Computed values

GaAs(110) contacted by Pb by r²SCAN => interface energy per unit area 0.67 J/m²
HoTe(100) [Fm$\bar{3}$m]/C(0001) [P6$_{3}$/mmc] interface by r2SCAN+rVV10 => W$_{sep}$ 0.50 J/m², shortest interatomic distance across the interface 2.52 Å, contact potential -0.93 eV
monolayer SnS2 on graphite by r2SCAN+rVV10 with HSE06 band edges (remark: this method failed a lab check: a barrier's change between two contacts, against spectra) => n-type Schottky barrier height 0.259 eV, p-type Schottky barrier height 2.205 eV
TiAlN$_{2}$(001) [P4/mmm] [rock salt (100)]/CaMg$_{2}$N$_{2}$(0001) [P$\bar{3}$m1] interface by r2SCAN+rVV10 (remark: this method failed a lab check: work of separation) => W$_{sep}$ 1.64 J/m²
InGaAs$_{2}$(100) [P$\bar{4}$m2] [zincblende (110)]/ZnSe(110) [F$\bar{4}$3m] by HSE (remark: not checked against measurements) => E$_{v}$(InGaAs$_{2}$) - E$_{v}$(ZnSe) 1.11 eV, E$_{c}$(InGaAs$_{2}$) - E$_{c}$(ZnSe) -0.65 eV
As$_{2}$Se$_{3}$(010) [P2$_{1}$/c]/PbSe(110) [Fm$\bar{3}$m] by r2SCAN+rVV10 with HSE06 band edges => E$_{v}$(As$_{2}$Se$_{3}$) - E$_{v}$(PbSe) -1.17 eV
a-HfSiO$_{4}$ covered by crystalline HfTaC$_{2}$, with 4.5 O/nm² at the interface by r2SCAN with HSE06 band edges (remark: a learned potential made the glass; doubtful) => p-type Schottky barrier height 4.688 eV
YB$_{6}$(110) [Pm$\bar{3}$m]/BAs(110) [F$\bar{4}$3m] stack by r2SCAN+rVV10 with HSE06 band edges (remark: this method failed a lab check: a barrier's change between two metals on one substrate) => n-type Schottky barrier height 1.23 eV, p-type Schottky barrier height 0.52 eV
TiSb$_{2}$(101) [I4/mcm]/HgCdTe$_{2}$(100) [P$\bar{4}$m2] [zincblende (110)] stack by r2SCAN+rVV10 with HSE06 band edges (remark: this method failed a lab check: a barrier's change between two metals on one substrate) => n-type Schottky barrier height -0.26 eV, p-type Schottky barrier height 0.70 eV
PtS(110) [P4$_{2}$/mmc]/Mg$_{2}$SiO$_{4}$(100) [Pnma] by r2SCAN+rVV10 with HSE06 band edges => E$_{v}$(PtS) - E$_{v}$(Mg$_{2}$SiO$_{4}$) 3.42 eV, E$_{c}$(PtS) - E$_{c}$(Mg$_{2}$SiO$_{4}$) -1.80 eV
4H-SiC covered by a-Ga$_{0.6}$Zr$_{0.4}$O$_{1.7}$ by r2SCAN with hybrid band edges (remark: a learned potential made the glass; this method failed a lab check: barrier for electrons) => E$_{c}$(Ga$_{0.6}$Zr$_{0.4}$O$_{1.7}$) - E$_{c}$(4H-SiC) -0.067 eV
P63/mmc V2AlC(0001) on Pnma SrTa2O6(100) by r2SCAN+rVV10 (remark: this method failed a lab check: work of separation) => W$_{sep}$ 1.90 J/m²
Im-3m Cs(111) on P63/mmc BN(0001) by r2SCAN+rVV10 (remark: this method failed a lab check: work of separation) => W$_{sep}$ 0.13 J/m²
Pd(111) [Fm$\bar{3}$m]/HfS$_{2}$(0001) [P$\bar{3}$m1] interface by r2SCAN+rVV10 (remark: this method failed a lab check: work of separation) => W$_{sep}$ 1.30 J/m²
Pmc21 AlInN2(100) [wurtzite (11-20)] on I41/amd LuVO4(110) by r2SCAN+rVV10 with HSE06 band edges => E$_{v}$(AlInN$_{2}$) - E$_{v}$(LuVO$_{4}$) 2.74 eV, E$_{c}$(AlInN$_{2}$) - E$_{c}$(LuVO$_{4}$) 0.84 eV
Ta(110) on LaPO4(001) (monazite structure) by r2SCAN+rVV10 => metal–substrate distance 1.70 Å
P in place of Si at the interface of TiN(111) on 4H-SiC(0001), 3.05×10¹⁴ per cm² by r²SCAN (remark: the reference site may not be converged; a lone dopant may differ; an idealized interface; this method failed its lab check on Si and Ge) => segregation energy from bulk 4H-SiC -1.10 eV
substitutional Bi on the Ge/Si site at the NiSi$_{0.5}$Ge$_{0.5}$(010)/Si$_{0.5}$Ge$_{0.5}$(001) interface, 1.62×10¹⁴ cm⁻² by r²SCAN (remark: an idealized interface; this method failed its lab check) => ΔΦ$_{Bn}$ (doped − undoped) -0.16 eV
bilayer with GaTe on top of MoSTe by r2SCAN+rVV10 with HSE06 band edges => E$_{c}$(GaTe) - E$_{c}$(MoSTe) -0.237 eV
bilayer of Ta$_{3}$SeI$_{7}$ by r2SCAN+rVV10 (remark: this method failed a lab check: normal stiffness) => perpendicular interlayer spring constant per unit area (k$_{⊥}$) 51.0 GPa/nm
YAg(110) [Pm$\bar{3}$m]/GeO$_{2}$(110) [P4$_{2}$/mnm] stack by r2SCAN+rVV10 with HSE06 band edges (remark: this method failed a lab check: a barrier's change between two metals on one substrate) => n-type Schottky barrier height 0.23 eV, p-type Schottky barrier height 3.52 eV
amorphous P0.8Sc0.2O2.3 on GaN by r2SCAN with hybrid band edges (remark: a learned potential made the glass) => E$_{v}$(GaN) - E$_{v}$(P$_{0.8}$Sc$_{0.2}$O$_{2.3}$) 1.346 eV
GaN covered by a-Zr$_{0.8}$Ga$_{0.2}$O$_{1.9}$ by r2SCAN with hybrid band edges (remark: a learned potential made the glass; this method failed a lab check: barrier for electrons) => E$_{c}$(Zr$_{0.8}$Ga$_{0.2}$O$_{1.9}$) - E$_{c}$(GaN) 1.258 eV
bilayer with PtSTe on top of In2Se3-oct by HSE06 with r2SCAN's spin-orbit shift (remark: unreliable, as it has next to no gap) => computed energy gap of In$_{2}$Se$_{3}$-oct 1.504 eV, computed energy gap of PtSTe 1.230 eV
Co(0001) [P6$_{3}$/mmc]/MnTiO$_{3}$(0001) [R$\bar{3}$] interface by r2SCAN+rVV10 (remark: this method failed a lab check: work of separation) => W$_{sep}$ 1.11 J/m²
LiPb(11$\bar{2}$0) [R$\bar{3}$m]/La$_{2}$Zr$_{2}$O$_{7}$(110) [Fd$\bar{3}$m] stack by r2SCAN+rVV10 with HSE06 band edges (remark: this method failed a lab check: a barrier's change between two metals on one substrate) => n-type Schottky barrier height 1.71 eV, p-type Schottky barrier height 3.84 eV
4H-SiC covered by a-La$_{2}$Si$_{2}$O$_{7}$ by r2SCAN with hybrid band edges (remark: a learned potential made the glass; this method failed a lab check: barrier for electrons) => E$_{c}$(La$_{2}$Si$_{2}$O$_{7}$) - E$_{c}$(4H-SiC) 1.742 eV
Si(001) contacted by Ni$_{2}$Si, with Sb segregation by r2SCAN with HSE06 band edges (remark: this method failed its lab check) => n-type Schottky barrier height 0.33 eV, p-type Schottky barrier height 0.79 eV
a-HfO$_{2}$ covered by crystalline AuW, with 2 O/nm² at the interface by r²SCAN (remark: a learned potential made the glass; this method failed its lab check) => effective gate work function φ$_{m}$,eff 4.648 eV
Ta$_{2}$Se$_{3}$(10$\bar{1}$) [P2$_{1}$/m]/OsSb$_{2}$(101) [Pnnm] interface by r2SCAN+rVV10 (remark: this method failed a lab check: work of separation) => W$_{sep}$ 0.77 J/m²
MoSeTe on WSSe by HSE06 with r2SCAN's spin-orbit shift => computed energy gap of WSSe 1.904 eV, computed energy gap of MoSeTe 1.592 eV
Pm-3m LaZn(110) on Fd-3m Si(110) by r2SCAN+rVV10 (remark: this method failed a lab check: work of separation) => W$_{sep}$ 2.83 J/m²